First-principles data

According to r2SCAN, a Ba$_{2}$IrO$_{3}$Sc(1 3 0) slab (space group Cmcm) has a surface energy of 0.75 J/m2.

At the PBEsol level, a Li$_{2}$MgNi$_{2}$(0001) slab (space group R-3m) (no spin) shows a surface energy of 0.80 J/m2.

At the r2SCAN level, an AlCdLiP$_{2}$(0 1 2) slab (space group I2$_{1}$2$_{1}$2$_{1}$) shows a surface energy of 0.76 J/m2.

According to r2SCAN, the (103) surface of Ru2AlSi2 (space group P4/mmm) has a surface energy of 2.06 J/m2.

According to r2SCAN, a TiNiSi-type CoGeMn(2 1 0) slab has a surface energy of 1.63 J/m2.

According to r2SCAN, an AcCu$_{2}$Si$_{2}$(1 1 2) slab (space group I4/mmm) has a surface energy of 1.18 J/m2.

According to r2SCAN, a La$_{2}$Ni$_{2}$Zn(1 1 2) slab (space group Immm) (no spin) has a surface energy of 0.91 J/m2.

According to r2SCAN, the (211) surface of InN (space group Pnnm) has a surface energy of 1.57 J/m2.